DFT results

At the r2SCAN+rVV10 level, surface-fluorinated α-Al2O3(0001) having 15.3 bridge-bonded F/nm² and then taking up 5.8 HF/nm² (cell area 1.37 nm²) (remark: a rebuilt layer, which a real surface needn't reach; from a provisional projection) shows a mean ICOHP in the starting surface of the aluminum–oxygen back bonds that remain intact, surface Al subsequently bonded to 1 added F of -4.61 eV and an avg. ICOHP (Al–O back bonds, intact), after modification, surface Al bound to 1 added F of -4.81 eV.